SrSO2 [Aea2, orthorhombic] by DFT (r2SCAN) => mean nearest-neighbor distance dNN(O) 1.604 Å